Pb2SeSO6, sheet; HSEsol (remark: doubtful: it includes the strain energy of another functional's geometry); alloy formation energy referenced to the corresponding PbSeO3 and PbSO3 sheets: 1.828 meV atom⁻¹